First-principles data

We ran DFT-r2SCAN on 193Ir Mössbauer spectroscopy of IrCuIn4 (I4/mcm, no. 140) and found that its quadrupole splitting (QS) at the Ir site is 0.25 mm/s.